Compound  Symmetry  System  Functional  Remark  Result
uncovered (110) face of tantalum  -  O atom (in CO; bonded to C, and to 2 Ta of the surface) of reacted W(CO)6 (split into C5O5W (on Ta) and CO (on Ta)), adsorbed at an areal density of 0.81/nm²  RPBE ΔSCF on r²SCAN+rVV10 geometries  its lab check passed, but had no case like this; other products may be lower  O 1s BE (vs. EF, one-point calibration to experiment) 531.71 eV
zincblende SZn  F-43m  point defect Au(Zn)  hybrid DFT (HSE06)  -  max. stable charge state q 1 e; minimum stable charge q_min -1 e
Si(110)–SiO2 interface  -  Si atom (bonded to 3 O at 1.62 to 1.63 Å and 1 Si at 2.55 Å; 1.3 Å from the defect's centre; 5.3 Å into the amorphous SiO2 from the other interface) at an O vacancy (charge 0; 5.5 Å into the amorphous SiO2 from the interface) in a stack  PBEsol ΔSCF on HSE06 geometries  atoms' shifts narrowly missed their lab check; one small model of the interface; the frozen core made Si's shifts 12% too large in test molecules  Si 2p core-level shift relative to the same atom in the defect-free structure -0.54 eV; initial-state component of the Si 2p CLS vs. the same atom in the defect-free cell 0.04 eV; screening part of the defect-induced Si 2p core-level shift (same atom, with vs. without the defect) -0.58 eV
α-cristobalite SiO2(101) with 4.9 single silanols per nm²  -  reaction O-SiH3* + H2Se → O-SiH2(SeH)* + H2 (co-reactant's ligand exchange; following O-H* + SiH3(NiPr2) → O-SiH3* + HNiPr2; the grafted Si is bonded to one O of the surface), 1.63 nm² cell  r²SCAN+rVV10  not checked against measurements  ΔE_ads of the pre-reaction complex (negative when bound) -0.39 eV; reaction energy after byproduct desorption, relative to the separated reactants -0.72 eV; E(separated products) − E(separated reactants) at the best site found -0.82 eV; net energy change for adsorption plus surface reaction, starting from separated reactants and excluding product desorption -0.81 eV; energy of desorption of the volatile reaction product 0.09 eV
ZrO2 with the monoclinic P21/c structure and dual cation substitution by Ba (3.12%) and Ta (6.25%)  -  σ = 0, single SQS configuration, Zr29Ta2BaO64  DFT (r2SCAN)  not checked against measurements  energy referenced to the polar Pca21 structure -41.4 meV per formula unit
OH-covered monoclinic HfO2(-111) (2.3 terminal OH nm⁻², 2.3 bridging OH nm⁻²)  -  band of the antisymmetric Hf-O stretch of O bonded to two Hf and Ru (mixed with the antisymmetric Hf-O stretch of O bonded to three Hf and Ru; Ru-C stretch of CH bonded to two C and Ru; one mode per cell) at the reacting site after the step O-H* + RuCp2 → O-Ru(C5H5)* + CpH, cell covering 1.3 square nanometres  DFT-PBEsol  such values missed their lab check in r2SCAN+rVV10; the product may have lower forms; less sure, as it couples to atoms that were held  harm. freq. 425 cm-1
a-InGaZnO4 surface at a coverage of 6.9 OH/nm²  -  band of the antisymmetric deformation of CH3 bonded to C (2 modes per cell) at the reacting site before the step O-H* + O-ZnEt* → (O)2Zn* + C2H6 (earlier: ZnEt2 binds at O-H and loses Et as C2H6), cell covering 1.2 square nanometres  r²SCAN+rVV10  such values missed their lab check in r2SCAN+rVV10; one small patch, and a learned potential made the glass  intensity-weighted centroid of the harmonic frequencies 1487 cm-1; ω_harm (D in place of H) 1071 cm-1
the reaction H2* → 2 H* on Al-terminated Al3Ti(110) precovered with 17.1 Al per nm²  -  1.4 nm² cell  harmonic transition-state theory on RPBE//rev-vdW-DF2  DFT didn't follow the whole path  log10 of the forward rate constant in s⁻¹ at 200 °C -1.3; log10 of the forward rate constant in s⁻¹ at 300 °C 0.6; log10 of the forward rate constant in s⁻¹ at 400 °C 1.9; log10 of the reverse rate constant in s⁻¹ at 300 °C, per site at unit coverages 6.5; log10 of the reaction probability per incident gas molecule at 300 °C -11.1
Ir  Fm-3m  complex of substitutional Ru_Ir with off-centre O_Ir, supercell of 108 sites, pair distance 1.97 Å, ideal sites 2.72 Å apart, 2 shared host neighbours, O with 2 neighbouring Ir  PBEsol on rescaled r²SCAN geometries  the same calculation in r2SCAN missed its lab check on indium's pairs in Cu and Ag; may include binding to the vacancy beside O  binding energy of the complex (positive if association is favoured) 0.238 eV
diamond cubic Si  -  Mn(i)–Ga(Si), charge 0, spin 2, about Cs symmetry, nucleus: Si with 3 Si at 2.34 to 2.39 Å, 1 Ga at 2.45 Å and 1 Mn at 2.77 Å, 2.77 Å from the atom with the most spin  hybrid DFT (HSE06)  -  site spin magnetisation (Voronoi-cell integration) 0.007 electrons; s-orbital spin population in the atom's PAW sphere 0.003 electrons; p-projected spin magnetization within the atom's PAW sphere 0.001 electrons; integrated d spin density inside the atomic PAW sphere 0.001 electrons
GaAs (110) surface, bare before adsorption, with 4.4 × 10¹⁴ H atoms/cm² adsorbed  -  simulation cell with a 1.35 nm² cross-section parallel to the surface  r²SCAN+rVV10  from a provisional projection  mean ICOHP of the intact Ga–As back bonds before modification, for surface Ga bonded to 1 H of the added atoms -5.45 eV; final-state average ICOHP of the unbroken back bonds to As of surface Ga atoms having 1 added H neighbours -4.81 eV
the aqueous equilibrium [Sc(C2HO4)(H2O)5]²⁺ ⇌ [Sc(C2O4)(H2O)5]⁺ + H⁺  -  ligand, in any protonation state: oxalate  PBE0-D3(BJ)/SMD//B3LYP-D4 with no outer waters and a literature proton hydration energy  the same calculation in ωB97M-V/SMD missed its lab check; the method's mean absolute error on like measurements is 4.1 log units  acidity constant pK_a at 25 °C -3.8
GaN(0001) carrying 3 Cl per 4 outermost Ga  -  one impact of a neutral 35 eV Ar atom, normal incidence aimed 1.42 Å from Cl and 0.16 Å from Ga, these being 1.8 Å above and 0.1 Å below the top respectively, slab at 0 K  RPBE molecular dynamics  not checked against measurements; one trajectory, not a mean  maximum depth d_max of Ar below the topmost host atom (negative above it) -0.85 Å; largest recoil energy over all atoms of the slab 8.07 eV
bare Mo(110)  -  band of the torsion of CH3 bonded to C (one mode per cell) at the reacting site after the step Ru(dmbd)(CO)3 → Ru(dmbd)(CO)2* + CO* (dmbd = 2,3-dimethylbutadiene), 1.1 nm² cell  r²SCAN+rVV10  such values missed their lab check in r2SCAN+rVV10; the product may have lower forms  harm. freq. 322 cm-1; ω_harm (D in place of H) 277 cm-1
ordered Ga0.875Al0.125As  F-43m  point defect Gd(Al), ordered phase of the alloy  DD-RSH-CAM  -  nearest-neighbor Gd-As distance (charge state 0) 2.71 Å; distance of the Gd atom from the lattice site, charge 0 0.37 Å
ZrCl4* + AlI3* → AlClI3* + ZrCl3* on the Al-terminated (110) surface of D0₂₃ ZrAl3  -  -  RPBE//rev-vdW-DF2  this method puts whole depositions too far uphill  reaction energy at infinite separation of the adsorbed species 1.28 eV